DFT results

When Cu substituting for Ni in Mg2Ni3O8 (C2/m) is calculated with r²SCAN, against HSE06's band edges, the energy of the defect's acceptor level (E_VBM = 0) is 1.96 eV, the ionisation energy of the defect's deepest level with respect to the closer band edge is 0.66 eV, the photon energy ħω_max at the maximum of the defect emission band is 1.69 eV and the classical barrier for nonradiative carrier capture is 2.70 eV.